Task: estimate the PBEsol result for the (010) surface of TiTa (space group Cmmm) (9.3 Å film).
Answer: electron work function 4.17 eV

Q: What does PBE give for a (010) film of FeSb2 (about 13 Å thick, with Sn for the outermost Sb) (remark: doubtful)?
A: The electron work function is 3.99 eV.

Task: estimate the r2SCAN result for the (101) surface of MnSi2 (space group I4/mcm) (5.4 Å film) (remark: doubtful).
Answer: electron work function 4.70 eV

Q: What does PBE give for a (001)-oriented surface of orthorhombic diiron nitride (7.1 Å thick film)?
A: The electron work function is 3.75 eV.

Q: What does PBE give for a thin (10$\bar{1}$0)-oriented layer of N$_3$Nb$_2$Ta (t$_{film}$ ≈ 7 Å, surface ∥ parent {11-20}_hex, As replacing the outermost N)?
A: The electron work function is 4.24 eV.

Q: What does rev-vdW-DF2 give for a sheet of MnPSe3 (space group C2/m) (2 layers)?
A: The electron work function is 5.00 eV.

Task: estimate the PBE result for a (001)-oriented surface of ruthenia (space group P4$_2$/mnm, No. 136) (15.5 Å thick film).
Answer: electron work function 4.38 eV
As measured, RuO2 (P42/mnm) has a work function of 5 eV (approximate, electrode).

Task: estimate the HSE06 result for a thin (001)-oriented layer of O$_4$Sr$_2$V (approximately 13 Å thick) (remark: doubtful: this k-mesh is coarse for a metal).
Answer: electron work function 2.24 eV

Q: What does PBE give for a (010)-oriented surface of PbSr (space group Cmcm, No. 63) (12.4 Å thick film)?
A: The electron work function is 2.34 eV.

Task: estimate the PBEsol result for the (001) surface of RuAl (space group P213) (9.5 Å film).
Answer: electron work function 4.67 eV

Task: estimate the PBEsol result for a (0001)-oriented surface of CrN$_3$Sr$_3$ (space group P6$_3$/m, No. 176) (7.9 Å thick film) (remark: doubtful).
Answer: electron work function 2.66 eV

Q: What does vdW-DF-cx give for a thin (100)-oriented layer of barium monosilicide (thickness ~7 Å, Ca replacing the outermost Ba atoms)?
A: The electron work function is 2.77 eV.

Task: estimate the PBE result for a (11$\bar{2}$0)-oriented surface of gamma-molybdenum monocarbide (space group P$\bar{6}$m2, No. 187) (4.3 Å thick film).
Answer: electron work function 3.86 eV
In experiments on MoC (phase not stated), the work function is 3.8 eV.

Task: estimate the PBEsol result for the (010) surface of TaVF (space group Cm) (7.6 Å film).
Answer: electron work function 3.44 eV

Q: What does r2SCAN+rVV10 give for a (010)-oriented surface of ordered ThSi$_{0.5}$Ge$_{0.5}$ (space group Pmc2$_1$, No. 26) (17.6 Å thick film)?
A: The electron work function is 3.45 eV.

Task: estimate the PBE result for a (100)-oriented surface of Co$_2$HfSi$_2$ (space group I4/mmm, No. 139) (3.7 Å thick film).
Answer: electron work function 4.69 eV

Task: estimate the LDA result for the (100) surface of RuNiSi4 (space group C2/m) (12.5 Å film).
Answer: electron work function 5.08 eV

Q: What does PW91 give for the (010) surface of orthorhombic PtSi (space group Pnma) (3.6 Å film)?
A: The electron work function is 4.98 eV.
In the lab, PtSi (Pnma) shows a work function of 5.4 eV (approximate mid-value of reported values).

Q: What does PBEsol give for a (001)-oriented surface of C49-titanium disilicide (8.9 Å thick film)?
A: The electron work function is 4.55 eV.
In the lab, TiSi2 (Fddd) shows a work function of 3.95 eV.

Task: estimate the PBE result for Ga substituting for Ge (site 1 of 2) in a sheet of GeAsSe (25% Ga) (remark: doubtful).
Answer: electron work function 5.50 eV

Task: estimate the LDA result for a (001)-oriented surface of ordered CoGe$_{0.5}$Si$_{0.5}$ (space group P2$_1$, No. 4) (9.0 Å thick film).
Answer: electron work function 4.83 eV

Task: estimate the PBE result for a (100)-oriented surface of AsCoPd (space group Pnma, No. 62) (13.0 Å thick film).
Answer: electron work function 4.84 eV

Q: What does PBEsol give for a (100)-oriented surface of Ge$_2$Si$_2$TiZr (space group C2, No. 5) (6.6 Å thick film)?
A: The electron work function is 4.16 eV.

Q: What does r2SCAN give for a (100)-oriented surface of Ni$_2$Sc$_2$Sn (space group P4/mbm, No. 127) (7.1 Å thick film)?
A: The electron work function is 3.44 eV.